First-principles data

Ge-H cleavage, Ge(GeH3)3-H cluster for Ge, HF2⁻ with NH4⁺, aqueous, 1 M pre-complexed etchant, +3 explicit H2O, direct reaction, no adduct formed by B3LYP-D4/C-PCM (remark: this method missed its lab check; ωB97M-V's barriers for Ge and SiGe are far above those from measured etch rates) → rise in G at 25 °C evaluated between the same two points as the ωB97M-V barrier 133.2 kJ/mol
NH3-assisted aqueous reaction Si(NH2)(OH)2-OSiH3 + H2O (Si–O cleavage, Si oxynitride cluster model), associative attack at 1 molar etchant, with 3 more water molecules included explicitly by B3LYP-D4/C-PCM (remark: this method missed its lab check; probably overstates the barrier, as another protonated group would leave first) → rise in G at 25 °C evaluated between the same two points as the ωB97M-V barrier 46.6 kJ/mol
aqueous Al–As oxidation reaction between Br2 and the Al(OH)2(H2O)–AsH2 molecular cluster model of AlAs, 1 M etchant, +3 explicit H2O, multi-step oxidation by B3LYP-D4/C-PCM (remark: this method missed its lab check; rough, as its top isn't a saddle; the metal has fewer neighbors than in many solids, so may react far more easily than its film; the metal may hold too few waters; ωB97M-V's barriers on metals are below measured ones) → rise in G at 25 °C evaluated between the same two points as the ωB97M-V barrier -5.3 kJ/mol
aqueous oxidation of the Ge-Ge bond of Ge(OGeH3)(GeH3)2-GeH3 (a cluster model of germanium under its native oxide) by peracetic acid, 1 M etchant, +3 explicit H2O, multi-step oxidation by B3LYP-D4/C-PCM (remark: this method missed its lab check; ωB97M-V's barriers for Ge and SiGe are far above those from measured etch rates) → rise in G at 25 °C evaluated between the same two points as the ωB97M-V barrier 73.8 kJ/mol
Si-Si scission by HF(aq) (Si model cluster: SiH2(SiH3)-SiH3), 1 extra explicit H2O, etchant concentration 1 mol/L, stepwise via adduct by B3LYP-D4/C-PCM (remark: this method missed its lab check) → rise in G at 25 °C evaluated between the same two points as the ωB97M-V barrier 169.9 kJ/mol
Si(NH2)3-NH2 + H3O⁺ acid hydrolysis reaction in water (Si–N cleavage, silicon nitride cluster model), associative attack at 1 molar etchant, with 2 more water molecules included explicitly by B3LYP-D4/C-PCM (remark: this method missed its lab check; ωB97M-V's Si-N barriers are far below those from measured etch rates) → rise in G at 25 °C evaluated between the same two points as the ωB97M-V barrier 26.6 kJ/mol
wet-etch step in which F⁻(aq) cleaves the B-O bond of B(OH)2-OSi(OH)3 (model cluster for borosilicate glass), associative attack at 1 molar etchant, with 4 more water molecules included explicitly by B3LYP-D4/C-PCM (remark: this method missed its lab check) → rise in G at 25 °C evaluated between the same two points as the ωB97M-V barrier 60.0 kJ/mol
aqueous oxidation of the Si-C bond in Si(OH)2F-CH3, a cluster model of a low-k organosilicate, by H2O2 with F⁻, stepwise oxidation mechanism, with 3 additional explicit waters, etchant as a preformed complex at 1 M by B3LYP-D4/C-PCM (remark: this method missed its lab check) → rise in G at 25 °C evaluated between the same two points as the ωB97M-V barrier 122.8 kJ/mol
H3PO4-aided breaking of the Si-Si bond by H2O under aqueous conditions in silicon modeled as the cluster SiHF2-SiH3, associative attack at 1 molar etchant, with 3 more water molecules included explicitly by B3LYP-D4/C-PCM (remark: this method missed its lab check) → rise in G at 25 °C evaluated between the same two points as the ωB97M-V barrier 113.7 kJ/mol
H3PO4-mediated Zr–O bond scission in the ZrO2 model cluster Zr(OH)3-OZr(OH)3 in water, plus 2 explicit H2O, etchant conc. 1 M, route beginning with attachment of the incoming group to the metal by B3LYP-D4/C-PCM (remark: this method missed its lab check; another path, with a much lower barrier, may be taken instead; the metal has fewer neighbors than in many solids, so may react far more easily than its film; the metal may hold too few waters; ωB97M-V's barriers on metals are below measured ones; forms with a further bridge, which can be much lower, were left out) → rise in G at 25 °C evaluated between the same two points as the ωB97M-V barrier 34.4 kJ/mol
aqueous-phase scission of the Si-O linkage by OH⁻ in the Si(CH3)(OH)2-OSiH3 cluster representing an organosilicate low-κ dielectric, 1 extra explicit H2O, etchant concentration 1 mol/L, stepwise via adduct by B3LYP-D4/C-PCM (remark: this method missed its lab check; with so few waters the barrier may be far off) → rise in G at 25 °C evaluated between the same two points as the ωB97M-V barrier 65.8 kJ/mol
HF-mediated Hf–O bond scission in the HfO2 model cluster Hf(OH)3-OHf(OH)3 in water, plus 4 explicit H2O, etchant conc. 1 M, route beginning with attachment of the incoming group to the metal by B3LYP-D4/C-PCM (remark: this method missed its lab check; the metal has fewer neighbors than in many solids, so may react far more easily than its film; the metal may hold too few waters; ωB97M-V's barriers on metals are below measured ones; forms with a further bridge, which can be much lower, were left out) → rise in G at 25 °C evaluated between the same two points as the ωB97M-V barrier 47.7 kJ/mol
aqueous oxidation of the Si-B bond of SiH2(OH)-BH3⁻ (a cluster model of boron-doped silicon) by H2O2 with NH3, +3 explicit H2O, [preassociated etchant] = 1 M, one-step oxidation by B3LYP-D4/C-PCM (remark: this method missed its lab check) → rise in G at 25 °C evaluated between the same two points as the ωB97M-V barrier 100.9 kJ/mol
Ti(OH)3-NHTi(OH)3 + HF2⁻ reaction in water (Ti–N cleavage, cluster model of an oxidized Ti nitride surface), plus 3 explicit H2O, etchant conc. 1 M, route beginning with attachment of the incoming group to the metal by B3LYP-D4/C-PCM (remark: this method missed its lab check; the metal has fewer neighbors than in many solids, so may react far more easily than its film; the metal may hold too few waters; ωB97M-V's barriers on metals are below measured ones; forms with a further bridge, which can be much lower, were left out) → rise in G at 25 °C evaluated between the same two points as the ωB97M-V barrier 13.4 kJ/mol
aqueous-phase H2SO4 attack cleaving the Ti–N linkage of the Ti(OH)3-NHTi(OH)3 cluster representing an oxidized titanium nitride surface, via initial addition of the incoming ligand to the metal, 1 M etchant as a preformed complex, 3 added explicit waters by B3LYP-D4/C-PCM (remark: this method missed its lab check; the metal has fewer neighbors than in many solids, so may react far more easily than its film; the metal may hold too few waters; ωB97M-V's barriers on metals are below measured ones; forms with a further bridge, which can be much lower, were left out) → rise in G at 25 °C evaluated between the same two points as the ωB97M-V barrier 36.6 kJ/mol
the aqueous cleavage of the Zr-O bond of Zr(OH)3-OZr(OH)3 (a cluster model of ZrO2) by acetic acid, 3 further explicit waters, etchant at 1 mol/L, a path on which the metal first binds the new group by B3LYP-D4/C-PCM (remark: this method missed its lab check; the metal has fewer neighbors than in many solids, so may react far more easily than its film; the metal may hold too few waters; ωB97M-V's barriers on metals are below measured ones; forms with a further bridge, which can be much lower, were left out) → rise in G at 25 °C evaluated between the same two points as the ωB97M-V barrier 47.0 kJ/mol
hydrolysis of the Si–Ge bond in the SiGe cluster model SiH2(GeH3)-GeH3 by H2O in aqueous solution, no-adduct direct mechanism, +1 explicit H2O, neat water by B3LYP-D4/C-PCM (remark: this method missed its lab check; ωB97M-V's barriers for Ge and SiGe are far above those from measured etch rates) → rise in G at 25 °C evaluated between the same two points as the ωB97M-V barrier 153.5 kJ/mol
acidic Al–N hydrolysis (cluster: Al(OH)2(H2O)-NH2, model for: AlN, etchant: aq. H3O⁺), 3 extra explicit H2O, [etchant] = 1 M, hydrolysis pathway by B3LYP-D4/C-PCM (remark: this method missed its lab check; the metal has fewer neighbors than in many solids, so may react far more easily than its film; the metal may hold too few waters; ωB97M-V's barriers on metals are below measured ones) → rise in G at 25 °C evaluated between the same two points as the ωB97M-V barrier 37.2 kJ/mol
aqueous-phase Si–Br bond breaking induced by the OH⁻ ion in Si(SiH3)3–Br (model cluster for halogen-etched silicon), direct mechanism with no adduct intermediate, 2 additional explicit waters, etchant concentration 1 mol/L by B3LYP-D4/C-PCM (remark: this method missed its lab check; rough, as its top isn't a saddle) → rise in G at 25 °C evaluated between the same two points as the ωB97M-V barrier 40.6 kJ/mol
the aqueous oxidation of the Si-Si bond of Si(SiH3)(OH)2-SiH3 (a cluster model of silicon) by HO2⁻, 2 further explicit waters, etchant at 1 mol/L, multistep oxidation by B3LYP-D4/C-PCM (remark: this method missed its lab check) → rise in G at 25 °C evaluated between the same two points as the ωB97M-V barrier 33.8 kJ/mol
the aqueous cleavage of the Si-O bond of SiF3-OSiH3 (a cluster model of SiO2) by HF2⁻, 3 further explicit waters, etchant at 1 mol/L, associative path by B3LYP-D4/C-PCM (remark: this method missed its lab check) → rise in G at 25 °C evaluated between the same two points as the ωB97M-V barrier 27.7 kJ/mol
H3PO4-assisted aqueous hydrolysis of the Si-Si bond of Si(OH)2-Si on a cage edge, in a ten-atom silicon cluster model capped with H mimicking a (100) face, associative attack at 1 molar etchant, with 3 more water molecules included explicitly by B3LYP-D4/C-PCM (remark: this method missed its lab check) → rise in G at 25 °C evaluated between the same two points as the ωB97M-V barrier 96.5 kJ/mol
HF2⁻-induced splitting of the Si–N bond of the water-solvated silicon nitride cluster Si(OH)3-NHSiH3, no further explicit solvent waters, etchant at 1 M, associative pathway by B3LYP-D4/C-PCM (remark: this method missed its lab check; with so few waters the barrier may be far off; ωB97M-V's Si-N barriers are far below those from measured etch rates) → rise in G at 25 °C evaluated between the same two points as the ωB97M-V barrier 57.9 kJ/mol
the aqueous cleavage of the Si-N bond of SiF3-NHBH2 (a cluster model of SiBN) by HF, 3 further explicit waters, etchant at 1 mol/L, associative path by B3LYP-D4/C-PCM (remark: this method missed its lab check; ωB97M-V's Si-N barriers are far below those from measured etch rates) → rise in G at 25 °C evaluated between the same two points as the ωB97M-V barrier 46.5 kJ/mol
Ge–Si bond cleavage in GeH(SiH3)2-SiH3 (a cluster model of SiGe) by aqueous F⁻ in the presence of NH4⁺, 1 M pre-complexed etchant, +3 explicit H2O, direct reaction, no adduct formed by B3LYP-D4/C-PCM (remark: this method missed its lab check; ωB97M-V's barriers for Ge and SiGe are far above those from measured etch rates) → rise in G at 25 °C evaluated between the same two points as the ωB97M-V barrier 192.2 kJ/mol
the aqueous cleavage of the Si-O bond of SiH2(GeH3)-OH (a cluster model of SiGe) by acid hydrolysis with H3O⁺, 3 further explicit waters, etchant at 1 mol/L, associative path by B3LYP-D4/C-PCM (remark: this method missed its lab check; probably too high, as the hydronium must stay beside the bond) → rise in G at 25 °C evaluated between the same two points as the ωB97M-V barrier 50.3 kJ/mol
the aqueous cleavage of the Si-Ge bond of Si(OH)3-GeH3 (a cluster model of SiGe) by OH⁻ with N(CH3)4⁺, 3 further explicit waters, etchant at 1 mol/L, its parts already together, associative path by B3LYP-D4/C-PCM (remark: this method missed its lab check; ωB97M-V's barriers for Ge and SiGe are far above those from measured etch rates) → rise in G at 25 °C evaluated between the same two points as the ωB97M-V barrier 73.9 kJ/mol
neutral hydrolysis of the Si–O bond in the Ti silicate model cluster Si(OH)3-OTi(OH)3 in water, associative mechanism, in pure water, 3 extra water molecules treated explicitly by B3LYP-D4/C-PCM (remark: this method missed its lab check; the metal has fewer neighbors than in many solids, so may react far more easily than its film; the metal may hold too few waters; forms with a further bridge, which can be much lower, were left out) → rise in G at 25 °C evaluated between the same two points as the ωB97M-V barrier 74.7 kJ/mol
HF2⁻-induced splitting of the Si–N bond of the water-solvated silicon nitride cluster Si(NH2)3-NH2, no further explicit solvent waters, etchant at 1 M, associative pathway by B3LYP-D4/C-PCM (remark: this method missed its lab check; with so few waters the barrier may be far off; ωB97M-V's Si-N barriers are far below those from measured etch rates) → rise in G at 25 °C evaluated between the same two points as the ωB97M-V barrier 69.3 kJ/mol
NH3-aided breaking of the Si-Si bond by H2O under aqueous conditions in silicon modeled as the cluster SiHF2-SiH3, associative attack at 1 molar etchant, with 3 more water molecules included explicitly by B3LYP-D4/C-PCM (remark: this method missed its lab check) → rise in G at 25 °C evaluated between the same two points as the ωB97M-V barrier 63.4 kJ/mol
aqueous oxidation of the Ge-Si bond of Ge(OH)-Si at a corner of a ten-atom cage cut from silicon and capped with H, as on a (111) face, with Si elsewhere (a cluster model of SiGe) by H2O2, 1 M etchant, +3 explicit H2O, multi-step oxidation by B3LYP-D4/C-PCM (remark: this method missed its lab check; ωB97M-V's barriers for Ge and SiGe are far above those from measured etch rates) → rise in G at 25 °C evaluated between the same two points as the ωB97M-V barrier 79.4 kJ/mol
aqueous cleavage of the Si-Si bond of Si(OH)3-SiH2CH3 (a cluster model of carbon-doped silicon) by water, associative mechanism, in pure water, 3 extra water molecules treated explicitly by B3LYP-D4/C-PCM (remark: this method missed its lab check) → rise in G at 25 °C evaluated between the same two points as the ωB97M-V barrier 135.8 kJ/mol